Simulation summary

gaseous WO2(OH), name: hydroxodioxotungsten by ωB97X-D3(BJ) → minimum center–ligand bond length r(W–O) 1.704 angstrom, longest centre–ligand distance r_max(W–O) 1.884 angstrom, smallest oxygen–tungsten–oxygen angle 112 deg, maximum bond angle θ(O-W-O) 121 deg
gaseous WO2(OH)(OtBu), name: (tert-butoxo)(hydroxo)dioxotungsten by ωB97X-D3(BJ) → minimum center–ligand bond length r(W–O) 1.707 angstrom, longest centre–ligand distance r_max(W–O) 1.891 angstrom, smallest oxygen–tungsten–oxygen angle 108 deg, maximum bond angle θ(O-W-O) 110 deg
gaseous WOF4(OH2) by PBE0-D3(BJ) → shortest W–O bond distance between the central atom and a ligand 1.670 angstrom, longest W-O bond length, centre to ligand 2.393 angstrom, distance from the central W to the ligand F atom 1.857 angstrom, q_IAO of the central W 2.26 e, q_Bader(W), central atom 3.31 e
gaseous WO2(OMe), name: methoxodioxotungsten by ωB97X-D3(BJ) → minimum center–ligand bond length r(W–O) 1.707 angstrom, longest centre–ligand distance r_max(W–O) 1.860 angstrom, smallest oxygen–tungsten–oxygen angle 112 deg, maximum bond angle θ(O-W-O) 120 deg
gaseous WO3⁺, doublet, cation of: tungsten trioxide by ωB97X-D3(BJ) → minimum center–ligand bond length r(W–O) 1.672 angstrom, longest centre–ligand distance r_max(W–O) 1.846 angstrom, smallest oxygen–tungsten–oxygen angle 103 deg, maximum bond angle θ(O-W-O) 106 deg
gaseous WO(OMe)⁻, triplet, anion of: methoxooxotungsten by ωB97X-D3(BJ) (remark: a ground state's spin is unsure) → minimum center–ligand bond length r(W–O) 1.734 angstrom, longest centre–ligand distance r_max(W–O) 1.935 angstrom, θ(O–W–O) 159 deg
gaseous WO(OH), name: hydroxooxotungsten by ωB97X-D3(BJ) → minimum center–ligand bond length r(W–O) 1.699 angstrom, longest centre–ligand distance r_max(W–O) 1.904 angstrom, θ(O–W–O) 145 deg
gaseous W(OMe)4, name: tetramethoxotungsten by ωB97X-D3(BJ) → minimum center–ligand bond length r(W–O) 1.853 angstrom, longest centre–ligand distance r_max(W–O) 1.877 angstrom, smallest oxygen–tungsten–oxygen angle 88 deg, maximum bond angle θ(O-W-O) 164 deg